Relaxed structures from a DFT study of the reaction O-H* + SiMe3(NHSiMe3) → O-SiMe3* + SiMe3(NH2) (first ligand exchange) on amorphous InGaZnO4 with 6.9 OH per nm²

They can include metastable forms, forms that only their symmetry keeps from distorting, and reference structures, such as a clean host or a free molecule. Many lattices were held, and may come from another functional. Learned potentials proposed many of the starting structures, and made any amorphous part.

A slab (6 C, 12 Ga, 33 H, 12 In, 1 N, 55 O, 2 Si and 12 Zn atoms), relaxed in r2SCAN+rVV10 with the first 49 atoms held:
133
Lattice="10.829 0 0 0.3179 10.7511 0 0 0 30" pbc="T T F"
H 6.159 1.301 6.038
H 9.985 6.903 6
O 6.706 1.677 6.732
H 1.831 8.44 6.737
O 10.09 6.826 6.95
O 8.868 9.608 7.05
H 6.772 5.285 7.134
O 2.513 8.651 7.381
H 3.297 10.146 7.561
Zn 3.717 7.121 7.902
Zn 6.086 3.032 8.03
O 6.423 4.947 7.963
O 2.601 5.678 8.016
In 7.698 0.346 8.124
Zn 0.766 6.134 8.088
Ga 9.493 8.29 8.071
O 3.888 10.652 8.162
O 5.386 7.717 8.442
O 4.489 2.702 9.114
O 0.259 7.92 9.051
O 1.716 3.176 9.243
Zn 1.709 9.127 9.236
Ga 4.83 9.322 9.173
O 7.258 2.042 9.269
In 2.622 1.39 9.402
H 9.552 5.044 9.396
O 10.501 5.272 9.447
O 6.345 10.305 9.376
O 8.415 7.617 9.45
In 3.377 4.463 9.578
In 6.727 6.307 9.645
O 9.246 10.389 9.787
O 0.994 0.127 9.881
O 3.435 8.629 10.243
In 5.629 1.426 10.6
O 8.09 4.944 10.619
O 4.987 5.459 10.582
Ga 10.218 0.599 10.681
O 9.913 2.411 10.734
Zn 8.079 2.971 10.749
In 10.23 7.105 10.838
In 7.68 9.351 10.783
In 0.573 3.853 10.89
O 3.678 0.929 11.12
O 2.184 5.177 11.183
Zn 4.381 7.154 11.381
O 6.287 7.765 11.385
O 6.467 2.804 11.964
Zn 2.419 8.977 11.968
O 0.568 8.505 11.885
O 6.584 0.073 11.979
O 1.542 2.347 12.111
O 10.399 5.534 12.219
Zn 5.665 4.579 12.3
Ga 8.672 4.973 12.447
O 8.772 8.318 12.438
O 9.958 0.349 12.53
Ga 2.898 1.192 12.871
O 3.296 7.316 12.909
Ga 7.123 7.551 13.101
Ga 10.278 9.339 13.091
O 8.895 3.282 13.205
O 7.172 5.714 13.229
In 2.282 5.432 13.282
O 3.034 10.104 13.34
In 10.761 2.186 13.45
In 6.549 1.271 13.599
O 4.251 4.612 13.67
O 4.453 1.643 13.897
O 5.991 8.504 14.2
Zn 4.087 8.609 14.162
O 1.646 1.348 14.472
O 0.95 4.072 14.493
Ga 4.725 3.243 14.776
O 1.282 6.617 14.831
O 10.807 9.633 14.842
O 6.597 2.941 15.035
Ga 8.402 3.345 15.021
O 7.439 0.057 15.076
Zn 1.889 10.3 15.193
H 1.832 7.294 15.288
O 8.375 7.908 15.381
O 9.761 2.117 15.462
O 9.108 4.946 15.534
Ga 7.043 9.19 15.565
O 2.887 8.672 15.746
Zn 9.237 0.322 15.764
Ga 0.197 5.346 15.751
In 1.495 2.567 16.115
Zn 10.271 8.416 16.228
O 3.629 3.184 16.303
Ga 8.44 6.4 16.468
H 3.306 8.713 16.614
H 3.66 3.989 16.835
O 1.409 0.663 17.03
O 10.261 6.686 16.974
O 0.996 4.299 17.151
O 6.204 9.044 17.179
O 9.932 10.025 17.376
H 0.641 0.419 17.567
O 7.078 6.162 17.609
H 5.975 9.895 17.563
H 6.615 7.01 17.708
H 9.357 2.786 17.958
H 9.24 9.958 18.043
H 8.031 3.966 18.14
H 0.604 4.447 18.064
H 2.198 6.781 18.065
C 8.664 3.246 18.672
H 10.358 5.865 18.794
H 1.249 7.99 18.934
H 8.002 2.459 19.051
C 1.985 7.189 19.058
H 2.831 4.013 19.393
N 10.747 5.181 19.456
H 2.906 7.632 19.451
Si 9.553 4.074 20.093
Si 1.36 5.845 20.197
C 2.659 4.512 20.352
H 0.39 2.272 20.503
H 7.768 5.709 20.522
H 3.611 4.947 20.672
C 10.447 2.775 21.095
H 2.387 3.743 21.08
C 8.298 4.975 21.138
H 9.738 2.01 21.428
H 7.551 4.287 21.547
H 0.253 7.352 21.831
C 0.999 6.554 21.889
H 0.096 3.188 21.989
H 8.766 5.501 21.974
H 1.904 6.974 22.34
H 0.616 5.79 22.573

A slab (6 C, 12 Ga, 33 H, 12 In, 1 N, 55 O, 2 Si and 12 Zn atoms), relaxed in r2SCAN+rVV10 with the first 49 atoms held:
133
Lattice="10.829 0 0 0.3179 10.7511 0 0 0 30" pbc="T T F"
H 6.159 1.301 6.038
H 9.985 6.903 6
O 6.706 1.677 6.732
H 1.831 8.44 6.737
O 10.09 6.826 6.95
O 8.868 9.608 7.05
H 6.772 5.285 7.134
O 2.513 8.651 7.381
H 3.297 10.146 7.561
Zn 3.717 7.121 7.902
Zn 6.086 3.032 8.03
O 6.423 4.947 7.963
O 2.601 5.678 8.016
In 7.698 0.346 8.124
Zn 0.766 6.134 8.088
Ga 9.493 8.29 8.071
O 3.888 10.652 8.162
O 5.386 7.717 8.442
O 4.489 2.702 9.114
O 0.259 7.92 9.051
O 1.716 3.176 9.243
Zn 1.709 9.127 9.236
Ga 4.83 9.322 9.173
O 7.258 2.042 9.269
In 2.622 1.39 9.402
H 9.552 5.044 9.396
O 10.501 5.272 9.447
O 6.345 10.305 9.376
O 8.415 7.617 9.45
In 3.377 4.463 9.578
In 6.727 6.307 9.645
O 9.246 10.389 9.787
O 0.994 0.127 9.881
O 3.435 8.629 10.243
In 5.629 1.426 10.6
O 8.09 4.944 10.619
O 4.987 5.459 10.582
Ga 10.218 0.599 10.681
O 9.913 2.411 10.734
Zn 8.079 2.971 10.749
In 10.23 7.105 10.838
In 7.68 9.351 10.783
In 0.573 3.853 10.89
O 3.678 0.929 11.12
O 2.184 5.177 11.183
Zn 4.381 7.154 11.381
O 6.287 7.765 11.385
O 6.467 2.804 11.964
Zn 2.419 8.977 11.968
O 0.585 8.477 11.892
O 6.612 0.089 11.989
O 1.536 2.353 12.116
O 10.379 5.488 12.218
Zn 5.68 4.587 12.293
O 8.798 8.309 12.395
O 9.959 0.339 12.527
Ga 8.671 4.884 12.527
Ga 2.912 1.201 12.87
O 3.312 7.321 12.911
Ga 7.156 7.54 13.076
Ga 10.29 9.329 13.074
O 7.166 5.71 13.222
O 8.834 3.185 13.337
In 2.325 5.424 13.27
O 3.064 10.102 13.329
In 10.741 2.186 13.442
In 6.64 1.348 13.577
O 4.264 4.605 13.662
O 4.48 1.623 13.884
Zn 4.138 8.619 14.127
O 6.035 8.526 14.168
O 1.657 1.347 14.452
O 1.007 4.073 14.511
Ga 4.721 3.221 14.76
O 10.888 9.642 14.806
O 1.381 6.608 14.853
O 6.578 2.963 15.036
O 7.515 0.119 15.079
O 8.469 7.99 15.213
Zn 1.975 10.303 15.163
Ga 8.417 3.322 15.294
O 9.179 5.037 15.257
H 1.939 7.284 15.301
O 9.898 2.119 15.54
Ga 7.114 9.235 15.487
Zn 9.342 0.309 15.727
Ga 0.218 5.356 15.686
O 2.963 8.677 15.747
In 1.435 2.555 16.097
Ga 8.499 6.458 16.227
Zn 10.387 8.408 16.169
O 3.583 3.245 16.284
H 3.419 8.742 16.593
H 3.587 4.124 16.685
O 10.275 6.687 16.893
O 1.498 0.658 17.034
H 6.559 0.887 17.12
O 6.337 8.941 17.118
O 0.76 4.232 17.23
O 7.062 6.141 17.275
O 9.982 9.973 17.341
N 8.15 3.554 17.424
H 7.606 4.432 17.457
H 6.618 6.987 17.459
H 0.745 0.386 17.576
H 5.284 1.989 17.631
H 6.115 9.751 17.587
H 9.104 3.813 17.689
H 3.273 6.03 17.774
C 6.152 1.423 17.983
H 1.875 7.079 18.028
H 9.254 9.834 17.956
C 2.435 6.239 18.451
H 5.803 0.716 18.746
H 9.489 1.128 18.74
Si 7.44 2.537 18.716
Si 1.298 4.781 18.712
H 3.086 3.039 18.917
H 10.1 6.054 19.29
H 2.869 6.569 19.401
C 8.847 1.595 19.493
C 2.219 3.361 19.503
H 5.886 4.309 19.457
H 1.571 2.487 19.627
C 10.689 5.278 19.785
C 6.649 3.694 19.946
H 10.034 4.43 20.007
H 8.476 0.8 20.148
H 9.471 2.252 20.107
H 7.379 4.375 20.393
H 2.581 3.646 20.497
H 0.215 5.671 20.744
H 6.164 3.137 20.754

A slab (6 C, 12 Ga, 33 H, 12 In, 1 N, 55 O, 2 Si and 12 Zn atoms), relaxed in r2SCAN+rVV10 with the first 49 atoms held:
133
Lattice="10.829 0 0 0.3179 10.7511 0 0 0 30" pbc="T T F"
H 6.159 1.301 6.038
H 9.985 6.903 6
O 6.706 1.677 6.732
H 1.831 8.44 6.737
O 10.09 6.826 6.95
O 8.868 9.608 7.05
H 6.772 5.285 7.134
O 2.513 8.651 7.381
H 3.297 10.146 7.561
Zn 3.717 7.121 7.902
Zn 6.086 3.032 8.03
O 6.423 4.947 7.963
O 2.601 5.678 8.016
In 7.698 0.346 8.124
Zn 0.766 6.134 8.088
Ga 9.493 8.29 8.071
O 3.888 10.652 8.162
O 5.386 7.717 8.442
O 4.489 2.702 9.114
O 0.259 7.92 9.051
O 1.716 3.176 9.243
Zn 1.709 9.127 9.236
Ga 4.83 9.322 9.173
O 7.258 2.042 9.269
In 2.622 1.39 9.402
H 9.552 5.044 9.396
O 10.501 5.272 9.447
O 6.345 10.305 9.376
O 8.415 7.617 9.45
In 3.377 4.463 9.578
In 6.727 6.307 9.645
O 9.246 10.389 9.787
O 0.994 0.127 9.881
O 3.435 8.629 10.243
In 5.629 1.426 10.6
O 8.09 4.944 10.619
O 4.987 5.459 10.582
Ga 10.218 0.599 10.681
O 9.913 2.411 10.734
Zn 8.079 2.971 10.749
In 10.23 7.105 10.838
In 7.68 9.351 10.783
In 0.573 3.853 10.89
O 3.678 0.929 11.12
O 2.184 5.177 11.183
Zn 4.381 7.154 11.381
O 6.287 7.765 11.385
O 6.467 2.804 11.964
Zn 2.419 8.977 11.968
O 0.565 8.506 11.883
O 6.585 0.071 11.982
O 1.532 2.359 12.133
O 10.406 5.539 12.223
Zn 5.664 4.574 12.296
Ga 8.674 4.983 12.441
O 8.768 8.32 12.445
O 9.959 0.35 12.53
Ga 2.887 1.193 12.868
O 3.293 7.322 12.906
Ga 7.116 7.552 13.103
Ga 10.28 9.34 13.09
O 8.909 3.299 13.196
O 7.173 5.716 13.23
In 2.28 5.441 13.284
O 3.018 10.111 13.34
In 10.757 2.176 13.478
In 6.52 1.259 13.605
O 4.239 4.613 13.651
O 4.441 1.651 13.875
O 5.976 8.498 14.201
Zn 4.072 8.617 14.162
O 1.647 1.357 14.492
O 0.982 4.072 14.557
Ga 4.703 3.251 14.769
O 1.261 6.622 14.817
O 10.79 9.643 14.845
O 6.579 2.951 15.015
Ga 8.386 3.344 15
O 7.371 0.059 15.128
Zn 1.871 10.322 15.214
H 1.811 7.305 15.266
O 9.714 2.096 15.44
O 8.361 7.904 15.401
O 9.097 4.925 15.564
Ga 7.013 9.168 15.584
O 2.853 8.687 15.728
Zn 9.193 0.312 15.774
Ga 0.185 5.353 15.762
In 1.58 2.59 16.137
Zn 10.273 8.413 16.225
O 3.657 3.177 16.303
Ga 8.459 6.395 16.484
H 3.253 8.653 16.605
O 10.272 6.685 16.971
O 1.424 0.697 17.069
H 4.139 3.484 17.13
H 3.097 5.834 17.087
H 7.255 1.934 17.163
O 0.875 4.26 17.212
O 6.175 8.939 17.193
O 9.916 10.015 17.376
H 0.628 0.477 17.575
O 7.06 6.144 17.592
H 5.892 9.756 17.616
H 4.271 7.015 17.698
H 6.613 7.003 17.686
H 4.578 0.956 17.808
H 0.385 4.289 18.039
H 5.877 4.62 17.98
C 3.453 6.343 17.987
H 9.223 9.913 18.036
H 8.091 3.203 18.09
C 7.492 2.288 18.173
N 5.167 4.036 18.449
H 2.627 6.951 18.374
H 8.114 1.532 18.665
C 4.761 1.138 18.874
Si 5.907 2.596 19.114
H 5.195 0.238 19.326
H 3.781 1.286 19.337
H 2.282 3.397 19.281
Si 4.069 5.134 19.267
C 2.693 4.104 20.007
H 5.812 6.603 20.218
H 1.876 4.747 20.35
C 4.921 6.108 20.616
C 6.3 2.768 20.936
H 3.04 3.529 20.871
H 4.256 6.884 21.011
H 6.988 3.599 21.114
H 6.775 1.854 21.307
H 5.406 2.94 21.542
H 5.233 5.479 21.454

A slab (6 C, 12 Ga, 33 H, 12 In, 1 N, 55 O, 2 Si and 12 Zn atoms), relaxed in r2SCAN+rVV10 with the first 49 atoms held:
133
Lattice="10.829 0 0 0.3179 10.7511 0 0 0 30" pbc="T T F"
H 6.159 1.301 6.038
H 9.985 6.903 6
O 6.706 1.677 6.732
H 1.831 8.44 6.737
O 10.09 6.826 6.95
O 8.868 9.608 7.05
H 6.772 5.285 7.134
O 2.513 8.651 7.381
H 3.297 10.146 7.561
Zn 3.717 7.121 7.902
Zn 6.086 3.032 8.03
O 6.423 4.947 7.963
O 2.601 5.678 8.016
In 7.698 0.346 8.124
Zn 0.766 6.134 8.088
Ga 9.493 8.29 8.071
O 3.888 10.652 8.162
O 5.386 7.717 8.442
O 4.489 2.702 9.114
O 0.259 7.92 9.051
O 1.716 3.176 9.243
Zn 1.709 9.127 9.236
Ga 4.83 9.322 9.173
O 7.258 2.042 9.269
In 2.622 1.39 9.402
H 9.552 5.044 9.396
O 10.501 5.272 9.447
O 6.345 10.305 9.376
O 8.415 7.617 9.45
In 3.377 4.463 9.578
In 6.727 6.307 9.645
O 9.246 10.389 9.787
O 0.994 0.127 9.881
O 3.435 8.629 10.243
In 5.629 1.426 10.6
O 8.09 4.944 10.619
O 4.987 5.459 10.582
Ga 10.218 0.599 10.681
O 9.913 2.411 10.734
Zn 8.079 2.971 10.749
In 10.23 7.105 10.838
In 7.68 9.351 10.783
In 0.573 3.853 10.89
O 3.678 0.929 11.12
O 2.184 5.177 11.183
Zn 4.381 7.154 11.381
O 6.287 7.765 11.385
O 6.467 2.804 11.964
Zn 2.419 8.977 11.968
O 0.567 8.506 11.882
O 6.587 0.073 11.981
O 1.533 2.361 12.137
O 10.408 5.538 12.223
Zn 5.663 4.574 12.295
Ga 8.678 4.981 12.439
O 8.772 8.317 12.439
O 9.96 0.351 12.531
Ga 2.891 1.196 12.869
O 3.293 7.32 12.906
Ga 7.122 7.546 13.095
Ga 10.281 9.341 13.089
O 8.912 3.296 13.195
O 7.177 5.71 13.231
In 2.284 5.439 13.285
O 3.021 10.113 13.337
In 10.763 2.176 13.487
In 6.524 1.257 13.606
O 4.246 4.612 13.659
O 4.446 1.653 13.879
O 5.979 8.495 14.18
Zn 4.076 8.618 14.161
O 1.654 1.36 14.496
O 0.989 4.07 14.563
Ga 4.713 3.25 14.777
O 1.269 6.615 14.827
O 10.798 9.646 14.843
O 6.586 2.939 15.043
Ga 8.387 3.347 14.995
O 7.376 0.049 15.119
Zn 1.881 10.324 15.215
H 1.82 7.299 15.274
O 8.375 7.914 15.388
O 9.705 2.096 15.451
O 9.1 4.929 15.558
Ga 7.01 9.159 15.568
O 2.857 8.687 15.724
Zn 9.193 0.306 15.765
Ga 0.191 5.346 15.773
In 1.603 2.593 16.143
Zn 10.289 8.412 16.222
O 3.674 3.183 16.317
Ga 8.463 6.405 16.474
H 3.279 8.666 16.591
O 10.273 6.686 16.973
O 1.446 0.697 17.071
H 6.139 1.301 17.139
H 4.156 3.504 17.139
H 3.08 5.842 17.055
O 6.08 8.904 17.122
O 0.859 4.241 17.228
O 9.937 10.021 17.371
H 0.646 0.476 17.57
O 7.036 6.213 17.556
H 6.593 7.082 17.6
H 5.931 9.724 17.606
H 4.231 7.049 17.654
H 8.224 3.41 17.781
H 5.828 4.778 17.9
C 3.422 6.371 17.949
H 0.306 4.21 18.015
H 9.272 9.924 18.059
H 4.778 0.978 18.237
C 5.84 1.247 18.192
H 2.584 6.97 18.322
N 5.2 4.146 18.426
H 6.424 0.455 18.68
C 7.984 3.287 18.844
Si 6.178 2.855 19.084
H 8.628 2.49 19.232
Si 4.056 5.193 19.249
H 2.414 3.313 19.327
H 8.241 4.224 19.348
C 2.693 4.142 19.984
H 1.799 4.753 20.148
H 5.733 6.739 20.198
C 4.859 6.213 20.595
C 5.839 2.569 20.9
H 2.982 3.722 20.951
H 4.16 6.966 20.974
H 4.802 2.274 21.082
H 6.474 1.755 21.264
H 5.186 5.609 21.445
H 6.054 3.45 21.509

A slab (6 C, 12 Ga, 33 H, 12 In, 1 N, 55 O, 2 Si and 12 Zn atoms), relaxed in r2SCAN+rVV10 with the first 49 atoms held:
133
Lattice="10.829 0 0 0.3179 10.7511 0 0 0 30" pbc="T T F"
H 6.159 1.301 6.038
H 9.985 6.903 6
O 6.706 1.677 6.732
H 1.831 8.44 6.737
O 10.09 6.826 6.95
O 8.868 9.608 7.05
H 6.772 5.285 7.134
O 2.513 8.651 7.381
H 3.297 10.146 7.561
Zn 3.717 7.121 7.902
Zn 6.086 3.032 8.03
O 6.423 4.947 7.963
O 2.601 5.678 8.016
In 7.698 0.346 8.124
Zn 0.766 6.134 8.088
Ga 9.493 8.29 8.071
O 3.888 10.652 8.162
O 5.386 7.717 8.442
O 4.489 2.702 9.114
O 0.259 7.92 9.051
O 1.716 3.176 9.243
Zn 1.709 9.127 9.236
Ga 4.83 9.322 9.173
O 7.258 2.042 9.269
In 2.622 1.39 9.402
H 9.552 5.044 9.396
O 10.501 5.272 9.447
O 6.345 10.305 9.376
O 8.415 7.617 9.45
In 3.377 4.463 9.578
In 6.727 6.307 9.645
O 9.246 10.389 9.787
O 0.994 0.127 9.881
O 3.435 8.629 10.243
In 5.629 1.426 10.6
O 8.09 4.944 10.619
O 4.987 5.459 10.582
Ga 10.218 0.599 10.681
O 9.913 2.411 10.734
Zn 8.079 2.971 10.749
In 10.23 7.105 10.838
In 7.68 9.351 10.783
In 0.573 3.853 10.89
O 3.678 0.929 11.12
O 2.184 5.177 11.183
Zn 4.381 7.154 11.381
O 6.287 7.765 11.385
O 6.467 2.804 11.964
Zn 2.419 8.977 11.968
O 0.565 8.506 11.885
O 6.587 0.071 11.983
O 1.534 2.359 12.133
O 10.408 5.54 12.223
Zn 5.668 4.575 12.29
Ga 8.677 4.982 12.442
O 9.959 0.35 12.53
O 8.767 8.319 12.451
Ga 2.894 1.194 12.869
O 3.295 7.321 12.907
Ga 7.115 7.549 13.097
Ga 10.281 9.342 13.093
O 8.911 3.298 13.195
O 7.173 5.714 13.225
In 2.284 5.436 13.284
O 3.026 10.11 13.337
In 10.762 2.176 13.483
In 6.536 1.257 13.608
O 4.244 4.611 13.646
O 4.451 1.649 13.877
O 5.986 8.489 14.205
Zn 4.081 8.618 14.159
O 1.659 1.357 14.491
O 0.974 4.06 14.556
Ga 4.72 3.253 14.761
O 1.293 6.596 14.84
O 10.8 9.643 14.846
O 6.59 2.949 15.018
Ga 8.397 3.351 15.003
O 7.374 0.053 15.137
Zn 1.881 10.322 15.213
H 1.833 7.292 15.282
O 9.714 2.092 15.433
O 8.373 7.912 15.449
O 9.097 4.945 15.546
Ga 7.014 9.162 15.595
O 2.869 8.689 15.733
Zn 9.196 0.313 15.785
Ga 0.185 5.338 15.77
In 1.615 2.594 16.134
Zn 10.288 8.415 16.231
O 3.681 3.2 16.303
Ga 8.482 6.394 16.518
H 3.291 8.693 16.599
O 10.303 6.686 16.978
O 1.469 0.698 17.066
H 4.179 3.488 17.131
H 3.052 5.78 17.066
H 7.266 1.961 17.157
O 0.714 4.159 17.22
O 6.119 8.932 17.175
O 9.948 10.02 17.383
H 0.676 0.492 17.581
O 7.077 6.149 17.622
H 5.88 9.752 17.618
H 4.23 6.955 17.653
H 6.623 7.008 17.693
H 4.62 0.952 17.773
H 1.011 4.552 18.046
H 5.892 4.632 18.004
C 3.411 6.293 17.964
H 8.13 3.189 18.117
H 9.272 9.922 18.06
C 7.507 2.288 18.175
H 2.598 6.921 18.346
N 5.179 4.035 18.453
H 8.111 1.509 18.651
C 4.775 1.133 18.843
Si 5.92 2.589 19.11
H 5.2 0.233 19.304
H 3.783 1.275 19.282
H 2.291 3.306 19.26
Si 4.047 5.104 19.255
C 2.676 4.045 19.97
H 5.724 6.624 20.234
H 1.836 4.664 20.307
C 4.845 6.097 20.62
H 3.024 3.487 20.845
C 6.289 2.75 20.937
H 4.151 6.847 21.014
H 6.976 3.58 21.128
H 6.762 1.834 21.308
H 5.388 2.917 21.534
H 5.171 5.47 21.454

A slab (6 C, 12 Ga, 33 H, 12 In, 1 N, 55 O, 2 Si and 12 Zn atoms), relaxed in r2SCAN+rVV10 with the first 49 atoms held:
133
Lattice="10.829 0 0 0.3179 10.7511 0 0 0 30" pbc="T T F"
H 6.159 1.301 6.038
H 9.985 6.903 6
O 6.706 1.677 6.732
H 1.832 8.44 6.737
O 10.09 6.826 6.95
O 8.868 9.608 7.05
H 6.772 5.285 7.134
O 2.513 8.651 7.381
H 3.297 10.146 7.561
Zn 3.717 7.121 7.902
Zn 6.086 3.032 8.03
O 6.423 4.947 7.963
O 2.601 5.678 8.016
In 7.698 0.346 8.124
Zn 0.766 6.134 8.088
Ga 9.493 8.29 8.071
O 3.888 10.652 8.162
O 5.386 7.717 8.442
O 4.489 2.702 9.114
O 0.259 7.92 9.051
O 1.716 3.176 9.243
Zn 1.709 9.127 9.236
Ga 4.83 9.322 9.173
O 7.258 2.042 9.269
In 2.622 1.39 9.402
H 9.552 5.044 9.396
O 10.501 5.272 9.447
O 8.415 7.617 9.45
O 6.345 10.305 9.376
In 3.377 4.463 9.578
In 6.727 6.307 9.645
O 9.246 10.39 9.787
O 0.994 0.127 9.881
O 3.435 8.628 10.243
In 5.629 1.426 10.6
O 8.09 4.944 10.619
O 4.987 5.459 10.582
Ga 10.218 0.599 10.681
O 9.913 2.411 10.734
Zn 8.079 2.971 10.749
In 10.23 7.105 10.838
In 7.68 9.351 10.783
In 0.573 3.853 10.89
O 3.678 0.929 11.12
O 2.184 5.177 11.183
Zn 4.381 7.154 11.381
O 6.286 7.765 11.385
O 6.467 2.804 11.964
Zn 2.419 8.978 11.968
O 0.565 8.507 11.882
O 6.585 0.071 11.982
O 1.534 2.359 12.132
O 10.406 5.539 12.222
Zn 5.665 4.575 12.295
Ga 8.675 4.982 12.44
O 8.768 8.32 12.446
O 9.959 0.351 12.53
Ga 2.891 1.193 12.868
O 3.294 7.321 12.906
Ga 7.117 7.551 13.103
Ga 10.28 9.341 13.089
O 8.912 3.3 13.2
O 7.174 5.715 13.23
In 2.283 5.438 13.284
O 3.022 10.11 13.339
In 10.761 2.177 13.48
In 6.528 1.257 13.606
O 4.243 4.611 13.651
O 4.446 1.65 13.874
O 5.98 8.496 14.204
Zn 4.077 8.617 14.16
O 1.652 1.356 14.49
O 0.986 4.071 14.558
Ga 4.709 3.249 14.768
O 1.265 6.619 14.819
O 10.794 9.642 14.843
O 6.584 2.948 15.016
Ga 8.391 3.343 15.004
O 7.378 0.055 15.127
Zn 1.875 10.319 15.211
H 1.816 7.303 15.266
O 9.718 2.094 15.442
O 8.365 7.899 15.408
O 9.101 4.921 15.577
Ga 7.02 9.164 15.587
O 2.856 8.685 15.726
Zn 9.198 0.31 15.777
Ga 0.191 5.349 15.767
In 1.587 2.588 16.136
Zn 10.284 8.409 16.222
O 3.66 3.181 16.3
Ga 8.467 6.395 16.497
H 3.252 8.652 16.604
O 10.282 6.684 16.974
O 1.431 0.693 17.065
H 4.136 3.498 17.13
H 3.068 5.84 17.085
H 7.233 1.948 17.176
O 0.873 4.25 17.22
O 6.183 8.944 17.198
O 9.924 10.011 17.376
H 0.639 0.47 17.575
O 7.068 6.147 17.607
H 5.898 9.763 17.615
H 4.255 7.015 17.678
H 6.623 7.008 17.7
H 4.548 0.973 17.814
H 0.34 4.248 18.021
H 5.862 4.634 17.989
C 3.432 6.355 17.978
H 9.232 9.903 18.036
H 8.067 3.213 18.11
C 7.466 2.299 18.188
H 2.614 6.974 18.363
N 5.146 4.053 18.452
H 8.083 1.54 18.682
C 4.729 1.155 18.88
Si 5.878 2.61 19.123
H 5.16 0.253 19.332
H 3.749 1.304 19.342
H 2.26 3.418 19.291
Si 4.046 5.153 19.266
C 2.673 4.127 20.013
H 5.79 6.629 20.208
H 1.856 4.773 20.354
C 4.898 6.136 20.609
C 6.26 2.788 20.946
H 3.021 3.557 20.879
H 4.233 6.914 20.998
H 6.953 3.615 21.125
H 6.726 1.873 21.326
H 5.363 2.969 21.545
H 5.211 5.513 21.45

A slab (6 C, 12 Ga, 33 H, 12 In, 1 N, 55 O, 2 Si and 12 Zn atoms), relaxed in r2SCAN+rVV10 with the first 49 atoms held:
133
Lattice="10.829 0 0 0.3179 10.7511 0 0 0 30" pbc="T T F"
H 6.159 1.301 6.038
H 9.985 6.903 6
O 6.706 1.677 6.732
H 1.831 8.44 6.737
O 10.09 6.826 6.95
O 8.868 9.608 7.05
H 6.772 5.285 7.134
O 2.513 8.651 7.381
H 3.297 10.146 7.561
Zn 3.717 7.121 7.902
Zn 6.086 3.032 8.03
O 6.423 4.947 7.963
O 2.601 5.678 8.016
In 7.698 0.346 8.124
Zn 0.766 6.134 8.088
Ga 9.493 8.29 8.071
O 3.888 10.652 8.162
O 5.386 7.717 8.442
O 4.489 2.702 9.114
O 0.259 7.92 9.051
O 1.716 3.176 9.243
Zn 1.709 9.127 9.236
Ga 4.83 9.322 9.173
O 7.258 2.042 9.269
In 2.622 1.39 9.402
H 9.552 5.044 9.396
O 10.501 5.272 9.447
O 6.345 10.305 9.376
O 8.415 7.617 9.45
In 3.377 4.463 9.578
In 6.727 6.307 9.645
O 9.246 10.389 9.787
O 0.994 0.127 9.881
O 3.435 8.629 10.243
In 5.629 1.426 10.6
O 8.09 4.944 10.619
O 4.987 5.459 10.582
Ga 10.218 0.599 10.681
O 9.913 2.411 10.734
Zn 8.079 2.971 10.749
In 10.23 7.105 10.838
In 7.68 9.351 10.783
In 0.573 3.853 10.89
O 3.678 0.929 11.12
O 2.184 5.177 11.183
Zn 4.381 7.154 11.381
O 6.287 7.765 11.385
O 6.467 2.804 11.964
Zn 2.419 8.977 11.968
O 0.566 8.507 11.883
O 6.584 0.07 11.982
O 1.534 2.359 12.132
O 10.406 5.539 12.223
Zn 5.666 4.575 12.294
Ga 8.675 4.983 12.44
O 8.768 8.32 12.446
O 9.958 0.35 12.53
Ga 2.892 1.195 12.868
O 3.295 7.321 12.907
Ga 7.117 7.551 13.103
Ga 10.28 9.341 13.091
O 8.912 3.3 13.198
O 7.175 5.715 13.23
In 2.283 5.439 13.284
O 3.025 10.11 13.338
In 10.761 2.176 13.479
In 6.529 1.257 13.606
O 4.244 4.612 13.651
O 4.447 1.651 13.875
O 5.982 8.496 14.208
Zn 4.079 8.618 14.161
O 1.654 1.357 14.489
O 0.988 4.073 14.557
Ga 4.713 3.251 14.768
O 1.263 6.623 14.816
O 10.798 9.642 14.844
O 6.587 2.948 15.017
Ga 8.393 3.344 15.002
O 7.381 0.055 15.125
Zn 1.877 10.32 15.208
H 1.815 7.304 15.264
O 9.72 2.095 15.44
O 8.371 7.9 15.406
O 9.106 4.921 15.574
Ga 7.025 9.164 15.588
O 2.858 8.686 15.726
Zn 9.2 0.311 15.777
Ga 0.194 5.351 15.767
In 1.593 2.59 16.133
Zn 10.287 8.41 16.225
O 3.666 3.179 16.302
Ga 8.469 6.394 16.493
H 3.251 8.652 16.605
O 10.284 6.684 16.977
O 1.433 0.696 17.062
H 4.143 3.492 17.131
H 3.094 5.84 17.086
H 7.238 1.936 17.17
O 0.881 4.254 17.215
O 6.203 8.945 17.206
O 9.921 10.01 17.377
H 0.642 0.478 17.576
O 7.07 6.142 17.601
H 5.896 9.762 17.612
H 4.265 7.021 17.7
H 6.624 7.001 17.697
H 4.554 0.966 17.81
H 0.38 4.274 18.036
H 5.873 4.625 17.989
C 3.446 6.35 17.987
H 9.223 9.899 18.03
H 8.079 3.196 18.103
C 7.474 2.284 18.181
H 2.619 6.958 18.371
N 5.159 4.044 18.453
H 8.09 1.523 18.672
C 4.736 1.146 18.876
Si 5.889 2.598 19.12
H 5.166 0.243 19.326
H 3.756 1.297 19.339
H 2.271 3.405 19.282
Si 4.059 5.141 19.269
C 2.682 4.112 20.008
H 5.797 6.613 20.225
H 1.866 4.756 20.351
C 4.906 6.115 20.621
C 6.273 2.768 20.943
H 3.028 3.537 20.873
H 4.238 6.889 21.014
H 6.963 3.598 21.125
H 6.744 1.853 21.317
H 5.377 2.943 21.544
H 5.218 5.486 21.459
